formula	symmetry	case	theory	remark	result	lab value
InGaScAlO6	R3	-	r2SCAN+rVV10	-	theoretical band gap 3.75 eV	-
PdPtSi2(010)	Pmn2_1	d_slab = 11.1 Å	PET-OMAD-S (machine-learned potential)	-	surface energy 1.66 J/m²	-
Mg2CaI6	C2/m	-	PBE+D3(BJ)	without LO-TO splitting	highest zone-center phonon 247 cm⁻¹	-
ordered BeTe0.75Se0.25	P-43m	-	PBEsol	-	mean electronic relative permittivity 7.314; long-wavelength refractive index (mean over directions) 2.704; birefringence (extraordinary less ordinary index) 0.000	-
CuAuSb2(10-10)	P-3m1	d_slab = 3.8 Å	PET-MAD-S 1.6 (machine-learned potential)	-	surface energy 0.32 J/m²	-
SnKAs	P6_3mc	-	revTPSS	doubtful: it includes the strain energy of another functional's geometry	formation energy -0.43 eV per atom	-
NiTi	P21/m	under -1.5% of biaxial strain in the (010) plane	PBE	-	density of states within about 0.4 eV of the Fermi level 0.930 states/eV per atom	-
SiC	P-6m2	sheet, 3-layer	LDA	-	electron affinity 3.24 eV	SiC (4H, P63mc): electron affinity = 3.6 eV (300 K)
Ge3Si3N8	R3	neutral N vacancy (next to 2 Ge and 1 Si), 28-atom cell, from the pure elements	PBEsol	doubtful	formation energy 3.41 eV	-
Nb3Ta2HfN6	Pm	neutral N-site vacancy (VN) (next to 3 Nb and 3 Ta), 24-atom supercell, referenced to the pure elements	PBEsol	-	formation energy 2.87 eV	-
Nb	-	(111) film, thickness: approx. 10 Å	PBE	-	lattice constant a 4.671 Å; mean distance to the nearest neighbour 2.736 Å; height between the outermost atoms 8.893 Å	-
ZnN2O6	Pa-3	Mg dopant on a Zn site (MgZn), 1 of 4 replaced	PBEsol	-	lattice constant a 7.509 Å; mean distance from the doped site to its 6 nearest neighbours 2.096 Å; change in volume per atom 0.564 %	-
Zr2HfSe6	P-3m1	neutral Zr-site vacancy (VZr), 36-atom supercell, referenced to the pure elements	PBE+D3(BJ)	-	formation energy 7.17 eV	-
Ba2OI2	Ibam	neutral I-site vacancy (VI), 30-atom supercell, referenced to the pure elements	PBE+D3	doubtful: it includes the strain energy of another functional's geometry	formation energy 3.97 eV	-
Sc3GaBAl3N8	Pm	-	mBJ	-	electron effective mass 0.37 electron masses	-
Cd3Se2S(010)	Cmc2_1	d_slab = 11.0 Å	PBEsol	-	electron affinity 4.54 eV	-